HISS+SOC gives Ge2SbTe2Se (No. 6) (remark: doubtful: it includes the strain energy of another functional's geometry) an energy of mixing from Ge2SbSe3 and Ge2SbTe3 in the P21/m structure of 5.198 meV/atom.